At the WC level, rock salt CeO (remark: without LO-TO splitting) shows a highest Γ-point phonon frequency of 376 cm^-1.
According to DFT (LDA), Sr3Ga [Fm-3m] has a lowest optical phonon frequency at Γ (imaginary shown as negative) of 53.73 cm^-1.